DFT results

When monoclinic Al₂ScYO₆ (C2/c) is calculated with DFT-PBE, the average volume per atom is 12.0 Å^3/atom.